Simulation summary

gaseous ZrH(iPr)3⁻, doublet, rearranged, anion of: hydridotriisopropylzirconium
functional: ωB97X-D3(BJ)
Hirshfeld charge on Zr: 0.31 e
Hirshfeld spin population on the Zr atom: 0.75